Within HSE06 hybrid DFT, hR24-WB3 [R-3m] is found to have a density of states within about 0.2 eV of the Fermi energy of 0.077 states/eV per atom, an arithmetic mean of the Voigt and Reuss shear moduli of 262.9 GPa, a Young's modulus (Voigt–Reuss–Hill average) of 614.4 GPa, an elastic tensor component C11 of 687.1 GPa, an elastic tensor component C12 of 103.6 GPa and an elastic tensor component C13 of 177.9 GPa.
cubic IrPtSi [F-43m] was studied in vdW-DF3-opt2, where its elastic tensor component C44 equals 60.02 GPa, its Poisson's ratio from the Hill-averaged bulk and shear moduli equals 0.337, its longitudinal wave velocity of the polycrystalline aggregate equals 4.887 km/s, its transverse wave speed cT in a polycrystalline solid equals 2.424 km/s and its Debye temperature (elastic) equals 328.0 K.
Within GAM, orthorhombic CdTa2O6 [Imm2] is found to have a mh* (harmonic average over directions) of 2.116 m_0.
Within r2SCAN meta-GGA, tetragonal ordered YOCl0.5I0.5 [P4mm] (same cell size and shape as La2O2ClI) is found to have a mean nearest-neighbour distance of 2.631 Å and a ⟨dNN⟩ (Y site, 4-fold coordination) of 2.288 Å.
Within HISS, tetragonal YC2 (+2% strain along [110], no Poisson relaxation) (remark: without LO-TO splitting) is found to have a highest Γ-point phonon frequency of 1781 cm⁻¹.
tetragonal InBi [P4/nmm] (strained +2.25% in shear between [100] and [001]) was studied in r2SCAN meta-GGA (remark: doubtful: it relaxed to a cell whose proportions differ from the given one's by over 8%), where its density of states within about 0.2 eV of the Fermi energy equals 0.244 states/eV per atom, its mean magnitude of the group velocity on the Fermi surface equals 6.409 10⁵ m/s, its elastic strain energy equals 1.053 meV per atom and its shear stress τ equals 0.452 GPa.
gamma-InSe [R3m] (uniaxially strained by -1.5% along [1-100]) was studied in B3LYP, where its calculated electronic band gap equals 1.5 eV. In the lab, unstrained InSe (γ, R3m) shows a band gap of 1.29 eV.
trigonal Mn2AlSi2 [P-3m1] was studied in PBEsol+DMFT (remark: not the ground state), where its largest persistent d-electron local moment in the paramagnet equals 1.278 Bohr magnetons, its largest instantaneous d-shell magnetic moment equals 2.240 Bohr magnetons and its quasi-particle mass in units of the bare band mass equals 2.616.